Task: estimate the r2SCAN ΔSCF on r2SCAN+rVV10 geometries result for a surface Hf atom (bonded to 6 O, and to Cl of the adsorbate; 0.9 Å below the adsorbate-free surface's top heavy atom; one of 2 alike) beside intact adsorbed SiCl4 on bare (-111) surface of monoclinic HfO2 (at a coverage of 0.76/nm²) (remark: its lab check passed, but had no case like this; its calibration, in a metal, may not carry over; at best metastable, as a reacted form is lower; less sure for a transition metal in a compound).
Answer: core-level Hf 4f7/2 binding energy (from the vacuum level of the adsorbate-free surface, calibrated to one measured line) 21.72 eV